TaNbTiVO8 (Cm) | r²SCAN (remark: doubtful: it includes the strain energy of another functional's geometry) | ΔE_f: -2.94 eV per atom
AlVC2 (P3m1), under +2% of biaxial strain in the (0001) plane (on the ordered crystal's own axes) | PBEsol | a: 3.465 Å | cell length c: 8.273 Å
Hf2MoWO10 (Pm) | PBEsol | Debye temperature from elastic constants: 197.5 K
MgGeO3 (C2/m) | TPSS (remark: doubtful: it includes the strain energy of another functional's geometry) | ΔE_f: -2.14 eV per atom; vs experimental value: MgGeO3 (phase not stated): formation enthalpy -1208.3 kJ/mol (298 K)
MoSSe (P-6m2), As substituting for Se (site 1 of 2), 1 in 12 | PBE+D3(BJ) (remark: doubtful) | net μ_spin per cell: 0.295 μB | maximum site-projected spin moment: 0.049 μB
WMoS3Te (P3m1), Mo_W^{0} center, 24-atom simulation cell, with respect to the elemental phases | rev-vdW-DF2 | formation enthalpy: -0.24 eV
GaBAs2 (R3m), (11-20) surface, 14.9 Å film | PBE | surface energy per unit area: 0.34 J/m²
PtNi6 (C2/m), (100) slab, 10.0-Å-thick slab | PBEsol | net magnetization: 0.62 Bohr magnetons per atom